Computed values

Formula & Symmetry & System & Theory & Remark & Emission width at 0 K (hole capture at charge -2) [eV] \\
\hline
zinc-blende GaP & F-43m & Os on Ga's site, net spin 2 μB at charge -1 and 3 μB at charge -2 & HSE06 & the spin is unsure; such values missed their lab check & 0.14 \\